DFT results

Q: What does rev-vdW-DF2//r2SCAN+rVV10 give for the reaction [C2H5O]* + MoCl5 → Cl* + [C2H5O]MoCl4 at a full inhibitor layer of ethanol (bound by EtOH + OH* → C2H5O* + H2O; 3.4 per nm²), less one molecule per cell, on amorphous SiO2 with 4.1×10¹⁴ OH/cm² (1.45 nm² surface unit cell) (remark: not checked against measurements; one patch of a glass that a learned potential made; the slab has a lower form)?
A: The apparent barrier (transition state vs. separated reactants) is 0.42 eV, the barrier height measured from the adsorbed state is 1.36 eV, the reaction energy before product desorption, relative to the separated reactants is -0.47 eV and the ΔE_rxn (separated reactants → separated products) is -0.02 eV.